First-principles data

Compound  System  Functional  Remark  ¹⁷O C_Q [MHz]
amorphous InGaZnO4 of low density (5.53 g/cm³)  O atom (bonded to 3 In and 1 Zn; 3.71 Å from the defect) at interstitial H (charge -1; as H on metal; nearest metals In at 1.8 Å, In at 2.1 Å, Zn at 2.9 Å, In at 3.4 Å and In at 3.5 Å)  LAK on r2SCAN geometries  such values missed their lab check; a learned potential made the glass; usually not the lowest form at this charge  2.56